DFT results

Al5C3N (space group P63/mmc, #194), pair: C N | a learned potential, in random cells that it relaxed and DFT didn't | MLFF-predicted energy of ordering for MLFF-relaxed structures not relaxed in DFT: 63 meV atom⁻¹
SrMnGe (space group P4/nmm, #129), pair: Ge Mn | a learned potential, in random cells that it relaxed and DFT didn't | MLFF-predicted energy of ordering for MLFF-relaxed structures not relaxed in DFT: 285 meV atom⁻¹
LiMgTiTaO6 (space group R3, #146), pair: Li Mg | a learned potential, in random cells that it relaxed and DFT didn't | MLFF-predicted energy of ordering for MLFF-relaxed structures not relaxed in DFT: 2 meV atom⁻¹